First-principles data

amorphous Ga-Zn oxide (Ga:Zn = 5:1), Zn atom (bonded to 5 O at 2.05 to 2.11 Å), defect-free, quenched sample 2
functional: r²SCAN
remark: such values missed their lab check; a learned potential made the glass
quadrupole coupling C_Q of ⁶⁷Zn: 12.0 MHz
field-gradient asymmetry η: 0.56

amorphous InGaZnO4, Zn atom (bonded to 4 O; to 5 O without the defect; 2.13 Å from the defect) at an O vacancy holding one H (charge -1; as H on metal; the missing O was bonded to 1 Ga and 2 Zn; nearest metals Ga at 1.7 Å, Zn at 1.9 Å, Zn at 2.1 Å, Ga at 3.2 Å and Ga at 3.6 Å)
functional: r²SCAN
remark: such values missed their lab check; a learned potential made the glass; it may ionize in a larger cell; metals trap two of the electrons, and in HSE06 such forms are almost never as stable as charge +1
quadrupole coupling C_Q of ⁶⁷Zn: 14.4 MHz
field-gradient asymmetry η: 0.47

amorphous In-Ga-Zn-O (In:Ga:Zn = 1:1:4), Zn atom (bonded to 5 O; 2.49 Å from the defect) at interstitial H (charge -1; as a hydroxyl; nearest metals In at 2.4 Å, Zn at 2.5 Å, In at 2.6 Å, Zn at 2.6 Å and Ga at 3.5 Å)
functional: r²SCAN
remark: such values missed their lab check; a learned potential made the glass; it may ionize in a larger cell; metals trap two of the electrons, and in HSE06 such forms are almost never as stable as charge +1
quadrupole coupling C_Q of ⁶⁷Zn: 11.9 MHz
field-gradient asymmetry η: 0.46

amorphous In-Ga-Zn oxide (In:Ga:Zn = 1:2:1), Zn atom (bonded to 4 O; 2.46 Å from the defect) at interstitial H (charge +1; as a hydroxyl; nearest metals Zn at 2.5 Å, Zn at 2.5 Å, Zn at 2.5 Å, Ga at 3.2 Å and Ga at 3.2 Å)
functional: HSE06 on r2SCAN geometries
remark: such values missed their lab check; a learned potential made the glass
quadrupole coupling C_Q of ⁶⁷Zn: -25.4 MHz